First-principles data

RuCo4Hf (F-43m)
functional: r2SCAN meta-GGA
volume-normalised absorption cross-section of a small spherical particle in water over 400–700 nm: 11 μm²/μm³
volume-normalised absorption cross-section of a small spherical particle in water over 700–1350 nm: 3.8 μm²/μm³

Ta2Co12P7 (P-6)
functional: r2SCAN meta-GGA
volume scaling exponent of the magnetic moment: 0.67
bulk modulus B: 247 GPa